Q: What does r2SCAN + one-dimensional multiphonon theory with HSE06 coupling give for the Va_O-In_Hf complex in monoclinic HfO2 (O sublattice position coordinated by 3 Hf atoms, mean separation 2.08 Å, total spin magnetization 0 μB (charge state +1), 1 μB (charge state 0)) (remark: one charge is never the lowest (negative U); from an extrapolated curve; near or past the s-wave limit, so it only shows fast capture; such values missed their lab check badly, and real capture can be far faster)?
A: The direct non-radiative multiphonon capture cross-section for electrons at 300 K, defect initially in charge state +1 is 5.2e-14 cm².

Q: What does r2SCAN + one-dimensional multiphonon theory with HSE06 coupling give for the Va_Ga-Sn_Ga complex in GaN (spin-polarized, total moment 1 μB at charge state -1 and 0 μB at charge state -2) (remark: such values missed their lab check badly, and real capture can be far faster)?
A: The direct non-radiative multiphonon capture cross-section for electrons at 300 K, defect initially in charge state -1 is 7e-20 cm².

Q: What does r2SCAN + one-dimensional multiphonon theory with HSE06 coupling give for the Va_C-Mg_Si complex in 4H-SiC in #186 (C_h–Si_k site pair, total magnetization 0 μ_B (q = 0) and 1 μ_B (q = -1)) (remark: from an extrapolated curve; such values missed their lab check badly, and real capture can be far faster)?
A: The direct non-radiative multiphonon capture cross-section for electrons at 300 K, defect initially in charge state 0 is 3.9e-15 cm².

Task: estimate the HSE06 + one-dimensional multiphonon theory result for P on N's site in beta-Si3N4 in P63/m (on the N site with 3 Si neighbours at a mean 1.74 Å, net spin 0 μB at charge 0 and 1 μB at charge -1) (remark: one charge is never the lowest (negative U); from an extrapolated curve; such values missed their lab check badly, and real capture can be far faster).
Answer: direct non-radiative multiphonon capture cross-section for electrons at 300 K, defect initially in charge state 0 3.7e-17 cm², direct non-radiative multiphonon capture cross-section for electrons at 150 K, defect initially in charge state 0 5.2e-18 cm², direct non-radiative multiphonon capture cross-section for electrons at 450 K, defect initially in charge state 0 1.4e-16 cm², direct multiphonon rate coefficient for electron capture at T = 300 K into the defect with initial charge q = 0 5.1e-10 cm³/s and local Arrhenius activation energy of the electron-capture cross-section σn at about 300 K, trap charge 0 before capture 0.09 eV

Q: What does r2SCAN + one-dimensional multiphonon theory with HSE06 coupling give for the point defect Mn_Ga in monoclinic InGaZnO4 in #10 (cation-ordered cell, M = 3 μB at charge +1, M = 4 μB at charge 0) (remark: from an extrapolated curve; other routes probably dominate; such values missed their lab check badly, and real capture can be far faster)?
A: The direct nonradiative multiphonon hole capture cross section at T = 300 K, initial charge state 0 is 7.1e-18 cm².